Calculated properties

Formula & System & Method & Remark & Atomic charge of Zr from Bader analysis [e] & Total net charge on the ligands (Bader) [e] & Outward atomic displacement of Zr [Å] & Minimum Zr-surface bond length [Å] & no. of Zr-surface bonds left \\
\hline
β-ZrF4(100) & top Zr atom (originally bonded to 6 F) carrying 1 DME (DME = 1,2-dimethoxyethane), 1.54 nm² cell & r²SCAN+rVV10 & - & 2.88 & 0.17 & 0.13 & 2.06 & 5 \\
F-terminated m-ZrO$_{2}$($\bar{1}$11) (18.0 F nm⁻²) & top Zr atom (originally bonded to 6 F; already out on the surface, 6.4 Å from its lattice site) carrying 1 NMe3, rebuilt surface geometry, in-plane cell area 1.33 nm² & r²SCAN+rVV10 & the surface has many rebuilt forms, and lower ones may exist; the surface is metastable, as it has a lower form & 2.82 & 0.17 & -0.13 & 2.07 & 3 \\